First-principles data

When a neutral oxygen-site vacancy in LaInTeO6 (P-31c, No. 163) is calculated with r2SCAN, the vacancy-induced change in total magnetic moment is 0.00 Bohr magnetons.
We ran r2SCAN+D4 on a neutral tellurium-site vacancy in TmBiTe3 (P21/m, No. 11) (remark: 4f moments left out) and found that its vacancy-induced change in total magnetic moment is 0.00 Bohr magnetons.
We ran r2SCAN+rVV10 on a neutral selenium-site vacancy in Ta2Pt3Se8 (Pbam, No. 55) and found that its vacancy-induced change in total magnetic moment is 0.00 Bohr magnetons.
When a neutral Ga vacancy in BaGa2GeSe6 (P1) is calculated with r2SCAN+rVV10, the vacancy-induced change in total magnetic moment is 1 Bohr magnetons.
We ran r2SCAN on a neutral oxygen-site vacancy in Ac5Rh2O12 (C2/m, No. 12) and found that its vacancy-induced change in total magnetic moment is -2.01 Bohr magnetons.
When a neutral germanium-site vacancy in Hf2GeN (P63/mmc, No. 194) is calculated with r2SCAN, the vacancy-induced change in total magnetic moment is 0.00 Bohr magnetons.
When a neutral strontium-site vacancy in Sr2La2O5 (Cmce, No. 64) is calculated with r2SCAN, the vacancy-induced change in total magnetic moment is 0.00 Bohr magnetons.
When a neutral Cu vacancy in CuAlOS (P21/c) is calculated with r2SCAN, the vacancy-induced change in total magnetic moment is 0.00 Bohr magnetons.
When a neutral Cu vacancy in Cu2HgSnTe3Se (Cm) is calculated with r2SCAN+rVV10, the vacancy-induced change in total magnetic moment is 0.00 Bohr magnetons.
We ran r2SCAN on a neutral oxygen-site vacancy in Ba2Nb5O9 (P4/mmm, No. 123) and found that its vacancy-induced change in total magnetic moment is 0.00 Bohr magnetons.
When a neutral tellurium-site vacancy in InGeTe (R-3m, No. 166) is calculated with r2SCAN+rVV10, the vacancy-induced change in total magnetic moment is 0.00 Bohr magnetons.
When a neutral yttrium-site vacancy in Y5CuS4 (C2/m, No. 12) is calculated with r2SCAN, the vacancy-induced change in total magnetic moment is 0.00 Bohr magnetons.
We ran r2SCAN+rVV10 on a neutral tin-site vacancy in Li2Sn2S3 (C2/m, No. 12) and found that its vacancy-induced change in total magnetic moment is 0.00 Bohr magnetons.
When a neutral Zr vacancy in Zr3Te2S4 (P-3m1) is calculated with r2SCAN, the vacancy-induced change in total magnetic moment is 0.00 Bohr magnetons.
We ran r2SCAN on a neutral selenium-site vacancy in PtGeSe (Pca21, No. 29) and found that its vacancy-induced change in total magnetic moment is 0.00 Bohr magnetons.
When a neutral vanadium-site vacancy in α-magnesium pyrovanadate is calculated with r2SCAN, the vacancy-induced change in total magnetic moment is 1 Bohr magnetons.
We ran r2SCAN+rVV10 on a neutral Se vacancy in InSbSe (P-3m1) and found that its vacancy-induced change in total magnetic moment is 0.00 Bohr magnetons.
We ran r2SCAN+rVV10 on a neutral palladium-site vacancy in AgPd3S4 (P42/m, No. 84) and found that its vacancy-induced change in total magnetic moment is 0.00 Bohr magnetons.
When a neutral aluminum-site vacancy in ThPtAl4 (Cmcm, No. 63) is calculated with r2SCAN, the vacancy-induced change in total magnetic moment is 0.00 Bohr magnetons.
When a neutral carbon-site vacancy in UHf4C5 (R-3m, No. 166) is calculated with r2SCAN, the vacancy-induced change in total magnetic moment is 1.62 Bohr magnetons.